Calculated properties

HfNb<sub>2</sub>V<sub>3</sub>N<sub>6</sub> (P3m1), under uniaxial strain of +1% in the [11-20] direction
functional: DFT-PBEsol
electronic density of states near the Fermi level (within about 0.4 eV): 0.402 states/eV per atom

Nb6AsP5 (Cm), +2% uniaxial strain along [001], other dimensions held
functional: DFT-PBE
strain energy: 5.955 meV atom⁻¹
uniaxial normal stress (compression negative): 6.020 GPa

BaPbZr<sub>2</sub>O<sub>6</sub> (Cm), ε<sub>biax</sub> = -1.5% in the (100) plane
functional: HSE06@PBE
computed lowest direct band-gap energy E<sub>dir</sub>: 5.354 eV

NbWS<sub>2</sub>Se<sub>2</sub>, 2D form, strained +1.5% along both in-plane axes
functional: DFT (LDA)
WF: 5.95 eV